{"compound": "hydroxylated α-cristobalite SiO2(101) (single silanols, 4.9 OH/nm²)", "system": "C atom (in C12H34N4Zr; bonded to 3 H and C; C-C 1.53 Å; one of 3 alike) of reacted Zr(NEtMe)4 (turned into C12H34N4Zr (with H2 from the slab, on O)), surface coverage 0.61 nm⁻²", "method": "r²SCAN ΔSCF on r²SCAN+rVV10 geometries", "remark": "its lab check passed, but had no case like this; other products may be lower", "C 1s XPS binding energy referred to the vacuum level of the surface before adsorption and calibrated to a single measured peak [eV]": 291.06}